| compound | case | theory | remark | result |
|---|---|---|---|---|
| amorphous O0.6In0.4 | substitutional palladium impurity at the indium site (Pd_In), site-averaged | DFT-HSE06 | this method failed its lab check; a learned potential made the glass | transition level above valence band (+1/0) 1.57 eV; transition level below conduction band (+1/0) 0.55 eV; transition level above valence band (0/-1) 1.84 eV; transition level below conduction band (0/-1) 0.28 eV |
| amorphous La2O3 | Fe on La's site, mean over sites | DFT-r2SCAN | the same calculation in HSE06 failed its lab check; a learned potential made the glass | transition level above valence band (+1/0) 0.80 eV; transition level above valence band (0/-1) 2.38 eV; transition level above valence band (-1/-2) 3.16 eV |